Calculated properties

Crystal  Symmetry  System  Functional  Mean outward NN displacement Δr around the defect [Å]  Maximum atomic displacement in the host lattice [Å]
ordered HfSn0.5Si0.5O4  #119  v_{Hf}^0 (4-fold site), 24-atom host supercell  DFT-PBE  0.019  0.249
In2ScAlO6  P-6m2  neutral O vacancy (next to 3 Al), 40-atom cell  DFT-PBEsol  0.049  0.049
ordered Ta0.5Nb0.5N  #38  v_{Ta}^0, +3% biaxial strain in the (11-20) plane, 32-atom supercell  DFT-PBE  0.104  0.147
ordered Ga0.5Al1.5O3  #146  v_{Al}^0 (site 3 of 3), 40-atom host supercell  DFT-PBEsol  0.155  0.178
ScGa2AlO6  #8  v_{O}^0 (next to 1 Ga and 2 Sc), 30-atom host supercell  DFT-PBE  -0.186  1.093
Sc2In  P63/mmc  neutral Sc vacancy (14-fold site), 36-atom cell  DFT-PBE  -0.035  0.397
ordered In0.5Al0.5P  #115  v_{Al}^0, 32-atom host supercell  DFT-PBEsol  -0.181  0.214
C11b niobium disilicide  -  v_{Nb}^0, 27-atom host supercell  DFT-PBEsol  0.034  0.087
Mg4ZnCdO6  Pm  neutral Mg vacancy (site 2 of 4), 24-atom cell  DFT-r2SCAN  0.136  0.183
ScHf3Al12  #99  v_{Al}^0 (site 1 of 8), 32-atom host supercell  DFT-PBE  -0.024  0.106
B2 CoFe  #221  v_{Fe}^0, 32-atom host supercell  DFT-PBE  -0.013  0.027
PdPtSbBi  #156  v_{Sb}^0, 36-atom host supercell  DFT-PBE  0.174  0.277
ZIS  #227  In_{Zn}^0, 28-atom host supercell  DFT (LDA)  0.106  0.106
HfMoCN  #156  v_{N}^0, 36-atom host supercell  DFT-PBEsol  0.023  0.030
ordered VSe0.5Te1.5  #156  Va_{Te}^0 (site 3 of 3), 24-atom host supercell  PBE+D3(BJ)  0.330  1.952
GaAl2PAs2  #156  As_{Ga}^0, 24-atom host supercell  DFT-PBEsol  0.118  0.118
potassium aluminum tetrafluoride  #127  v_{K}^0, 24-atom host supercell  DFT-PBEsol  0.272  0.293
ordered Zr0.5Ti0.5N  #38  v_{N}^0 (site 2 of 6), 24-atom host supercell  DFT-r2SCAN  0.064  0.117
VNbO4  #4  Va_{Nb}^0, 36-atom host supercell  DFT-PBEsol  0.154  0.259
cubic Laves phase ZrNi2  -  v_{Zr}^0, 24-atom host supercell  DFT-PBE  -0.070  0.549
Zn3S2Se  P21  neutral Se-on-S antisite (site 2 of 2), 24-atom cell  DFT-r2SCAN  0.080  0.088
matlockite-type BaFI  P4/nmm  neutral F vacancy, 24-atom cell  DFT-PBEsol  0.052  0.053
In2GaAlO6  P-6m2  neutral In vacancy, 30-atom cell  DFT-PBEsol  0.257  0.274
La5YO9  P3m1  neutral La vacancy (site 3 of 5), 45-atom cell  DFT-PBEsol  0.348  0.909
Zr3HfO8  Pmm2  neutral Zr vacancy (site 1 of 2), 24-atom cell  DFT-r2SCAN  0.212  0.277
TiTa2NbC4  #10  v_{Nb}^0, 32-atom host supercell  DFT-PBEsol  0.029  0.112
BaZnBO3F  #174  v_{B}^0, 28-atom host supercell  DFT-PBE  -0.192  1.213
HfPtS2Se2  #6  v_{S}^0 (next to 1 Hf and 2 Pt), 24-atom host supercell  rev-vdW-DF2  0.031  0.123
ordered W0.75Mo0.25Se2  #25  v_{W}^0 (site 2 of 3), 24-atom host supercell  PBE+D3(BJ)  -0.038  0.052
Ta3Nb4VN8  #8  Va_{Nb}^0 (site 2 of 4), 32-atom host supercell  DFT-r2SCAN  0.094  0.137
Mg2ZnO3  #71  v_{O}^0 (site 2 of 2), +1.5% biaxial strain in the (001) plane (cubic {110}), 30-atom supercell  DFT-PBEsol  -0.040  0.333
In6PAs4Sb  #6  In_{As}^0 (site 4 of 4), 24-atom host supercell  DFT-r2SCAN  0.119  0.144